Simulation summary

Crystal	Symmetry	Theory	Result
1.52 µm of (GeSi)(Si), doped to 2e15 cm⁻³	-	PBE phonon scattering with HSE06-matched bands in an energy-diffusion equation	electron v_d at breakdown 0.835 10⁷ cm/s
Au2ZrBr6	C2/m	HSE06	theoretical bandgap energy 2.04 eV